Crystal	System	Functional	Remark	Energy change on moving the solute from its most stable bulk Mo site to the most stable segregation site (negative if bound) [eV]
P impurity in the Σ19 (116)[1$\bar{1}$0] symmetric tilt boundary of bcc molybdenum	segregant areal density 1.63 nm^-2	PBEsol	the same calculation in r2SCAN missed its lab check	-2.38